Computed values

Cu5Pd (Cmmm), (100) slab, t_film = 7.3 Å | SevenNet-l3i5 (machine-learned potential) | specific surface energy: 1.48 J m⁻²
NiPd5 (R32), (10-10) slab, t_film = 5.4 Å | r²SCAN | mean nearest-neighbour (NN) spacing: 2.597 Å | film thickness (nucleus to nucleus): 4.072 Å | shortest interatomic distance: 2.473 Å
B2 AlRu (Pm-3m), Pb replacing Ru, 1 of 16 replaced | GGA-PBEsol | energy of substitution: 2.23 eV
Rh3ScSi7 (R-3c) | HSE | DOS within ~0.4 eV of EF: 0.134 states/eV per atom